First-principles data

FeSi-type ruthenium monosilicide (P2_13) (+1% uniaxial strain along [110], other dimensions held) was studied in r2SCAN, where its lowest optical phonon frequency at Γ (imaginary shown as negative) equals 164.7 1/cm.

La2Ni2GeSi (P-6m2) was studied in r2SCAN, where its lowest optical phonon frequency at Γ (imaginary shown as negative) equals 74.63 1/cm.

Within r2SCAN+D3(BJ), ZrSe2 (R-3m) is found to have a lowest optical phonon frequency at Γ (imaginary shown as negative) of 20.43 1/cm.

LuSbO4 (I4_1/a) was studied in HSE06, where its lowest optical phonon frequency at Γ (imaginary shown as negative) equals 82.37 1/cm.

VNi6In (P4/mmm) was studied in PET-OMat-S (machine-learned potential), where its lowest optical phonon frequency at Γ (imaginary shown as negative) equals 112.7 1/cm.

Within r2SCAN, Cd3S2Se (P-4m2) is found to have a lowest optical phonon frequency at Γ (imaginary shown as negative) of 33.74 1/cm, a lattice thermal conductivity at 300 K, averaged over x, y and z of 7.680 W/mK, an in-plane (⊥ c) lattice thermal conductivity at 300 K of 8.072 W/mK, a lattice thermal conductivity in the c direction at 300 K of 6.896 W/mK and a direction-averaged lattice contribution to the thermal conductivity at 300 K with every element isotopically pure of 7.876 W/mK.

Fe2Ga2Ge (P-3m1) was studied in HSE06 (remark: not the ground state), where its lowest optical phonon frequency at Γ (imaginary shown as negative) equals 60.65 1/cm.

Within r2SCAN, CsInW2O8 (P-3m1) is found to have a lowest optical phonon frequency at Γ (imaginary shown as negative) of -35.73 1/cm, a mean clamped-ion dielectric constant of 2.695, a direction-averaged n(0) of 1.642 and a Δn (ne − no) of -0.035.